Calculated properties

Formula & Symmetry & Theory & D$_{calc}$ [g/cm3] & Formation energy with respect to competing phases [meV atom⁻¹] & Energy of cohesion [eV per atom] & D(E$_F$) [per eV per atom] \\
\hline
Ag$_{16}$Mg$_7$SbO$_{32}$ & I$\bar{4}$ & DFT (r2SCAN) & 6.51 & 136 & 3.51 & 0.28 \\